DFT results

| formula | symmetry | system | method | result |
|---|---|---|---|---|
| Hg3Sb2F12 | #2 | - | the Bethe-Salpeter equation (on r²SCAN's bands) | BSE binding energy of the lowest singlet exciton 0.869 eV; splitting between the lowest singlet and the lowest bright exciton 0.000 meV; energy difference ΔE between the first non-dark singlet state and the lowest singlet state 0.000 meV; total oscillator strength per unit volume of the lowest-energy bright exciton 3.97 per nm³; oscillator strength of the first bright exciton along its strongest polarization direction 11.9 per nm³; E(S1) − E(T1) 538.7 meV |
| Rb2ScInF6 | Fm-3m | - | the Bethe-Salpeter equation (on r²SCAN's bands) | BSE binding energy of the lowest singlet exciton 1.143 eV; splitting between the lowest singlet and the lowest bright exciton 0.000 meV; total oscillator strength per unit volume of the lowest-energy bright exciton 5.94 per nm³; E(S1) − E(T1) 1285.8 meV |
| K2TlAgF6 | #146 | - | the Bethe-Salpeter equation (on r²SCAN's bands) | BSE binding energy of the lowest singlet exciton 1.795 eV; splitting between the lowest singlet and the lowest bright exciton 709 meV; total oscillator strength per unit volume of the lowest-energy bright exciton 0.13 per nm³; oscillator strength of the first bright exciton along its strongest polarization direction 0.2 per nm³; E(S1) − E(T1) 283.6 meV |
| SbBr3 | P63/mmc | - | the Bethe-Salpeter equation (on r²SCAN's bands) | BSE binding energy of the lowest singlet exciton 0.710 eV; splitting between the lowest singlet and the lowest bright exciton 387 meV; total oscillator strength per unit volume of the lowest-energy bright exciton 1.91 per nm³; oscillator strength of the first bright exciton along its strongest polarization direction 5.7 per nm³; E(S1) − E(T1) 641.7 meV |
| K3BP2 | #71 | - | the Bethe-Salpeter equation (on r²SCAN's bands) | BSE binding energy of the lowest singlet exciton 0.933 eV; splitting between the lowest singlet and the lowest bright exciton 620 meV; energy difference ΔE between the first non-dark singlet state and the lowest singlet state 620 meV; E(S1) − E(T1) 275.6 meV |
| HgTeF6 | #146 | - | the Bethe-Salpeter equation (on r²SCAN's bands) | BSE binding energy of the lowest singlet exciton 1.163 eV; splitting between the lowest singlet and the lowest bright exciton 0.000 meV; total oscillator strength per unit volume of the lowest-energy bright exciton 1.82 per nm³; E(S1) − E(T1) 481.4 meV |
| Sr2RuH6 | #225 | - | the Bethe-Salpeter equation (on r²SCAN's bands) | BSE binding energy of the lowest singlet exciton 1.012 eV; E(S1) − E(T1) 235.6 meV |
| petedunnite (CaZnSi2O6) | C2/c | gap: G0W0 | the Bethe-Salpeter equation (on r²SCAN's bands) | BSE binding energy of the lowest singlet exciton 0.622 eV; splitting between the lowest singlet and the lowest bright exciton 304 meV; energy difference ΔE between the first non-dark singlet state and the lowest singlet state 304 meV; E(S1) − E(T1) 104.9 meV |